DFT results

With r2SCAN+rVV10, we obtain for C₁₄H₁₆N₂OPd (P1̄) a conduction-band density-of-states effective mass of 9.4 mₑ, a 300 K effective density of conduction-band states NC of 7.2e+20 per cm³, an energy separation between the two lowest conduction bands of 0.12 eV, a valence band DOS mass of 19 mₑ, an effective density of states in the valence band at room temperature of 2e+21 per cm³ and an energy separation between the two highest valence bands of 0.00 eV. With r2SCAN+U+rVV10, we obtain for Cs2VBr2Cl4 (I4/mmm) a conduction-band density-of-states effective mass of 1.9 mₑ, a 300 K effective density of conduction-band states NC of 6.8e+19 per cm³, an energy difference from the first conduction band to the next with the same spin of 0.14 eV, an energy separation to the opposite-spin conduction band minimum of 0.84 eV, a hole effective mass mp* of 3.5 mₑ and a valence band DOS mass of 2.4 mₑ. Calculations on C12H22BN (P21) with r2SCAN+rVV10 yield a conduction-band density-of-states effective mass of 4.0 mₑ, a 300 K effective density of conduction-band states NC of 2e+20 per cm³, an energy separation between the two lowest conduction bands of 0.02 eV, a hole effective mass mp* of 4.7 mₑ, a valence band DOS mass of 8.2 mₑ and an effective density of states in the valence band at room temperature of 5.9e+20 per cm³. With r2SCAN+U, we obtain for ClFeO₂ (P2/c) a conduction-band density-of-states effective mass of 3.4 mₑ, a 300 K effective density of conduction-band states NC of 1.6e+20 per cm³, an energy difference from the first conduction band to the next with the same spin of 0.01 eV, a hole effective mass mp* of 1.2 mₑ, a valence band DOS mass of 1.5 mₑ and an effective density of states in the valence band at room temperature of 4.7e+19 per cm³.